Simulation summary

Q: What does r²SCAN+rVV10 give for a surface Al atom (bonded to 5 O, and to N of the adsorbate; 2.0 Å below the adsorbate-free surface's top heavy atom) beside intact adsorbed aniline on amorphous Al$_{2}$O$_{3}$ surface at a coverage of 7.2 OH per nm² (coverage 0.90 per nm²) (remark: one small patch, and a learned potential made the glass; the surface is metastable, as it has a lower form)?
A: The shortest bond length Al-O is 1.82 Å, the longest bond length Al-O is 2.08 Å and the bond length Al-N (to the adsorbate) is 2.11 Å.